Computed values

crystal  symmetry  theory  result
(011̄2)-oriented rhombohedral LaNiO₃ surface  -  DFT (r2SCAN)  surface energy 1.68 J/m2
cubic Ti₄As₃  I4̄3d, No. 220  DFT (r2SCAN)  net moment 0.00 μB/atom
monoclinic Cd₃IrO₆  P2₁/c, No. 14  DFT (r2SCAN)  net moment 0.00 μB/atom
tetragonal Zr₃TaMoTc₃C₄  P4mm, No. 99  DFT (r2SCAN)  volume 13.3 Å³/atom
Sr3PtC2  R-3m  DFT (r2SCAN)  volume 21.5 Å³/atom
monoclinic OsSb₂O₇  Pc, No. 7  r2SCAN+rVV10  net moment 0.00 μB/atom
monoclinic SrLa₂MnO₆  P2₁/c, No. 14  r2SCAN+U  volume 14.0 Å³/atom
monoclinic Cu₂CdSiSeS₃  Cm, No. 8  DFT (r2SCAN)  net moment 0.00 μB/atom
orthorhombic Mn₃ZrS₅  Cmcm, No. 63  r2SCAN+rVV10  volume 18.1 Å³/atom
monoclinic Y₄ZrSi  C2/m, No. 12  DFT (r2SCAN)  volume 28.4 Å³/atom
hexagonal NaCaP  P6̄2m, No. 189  LAK  density 2.32 g/cm³; energy above competing phases 48 meV/atom
orthorhombic GdFe₅Al₄  Pmmm, No. 47  DFT (r2SCAN)  bulk modulus 106 GPa
cubic Fe₃Pd  Fm3̄m, No. 225  DFT (r2SCAN)  bulk modulus 179 GPa
monoclinic Cu₂CoScO₅  C2/m, No. 12  r2SCAN+U  density 5.21 g/cm³; energy above competing phases 79 meV/atom
ReSi18N30H11  P1  DFT (r2SCAN)  shear modulus 82 GPa; Young's modulus 195 GPa
(201)-oriented orthorhombic SrNi₅ surface  Pnma, No. 62  DFT (r2SCAN)  surface energy 1.50 J/m2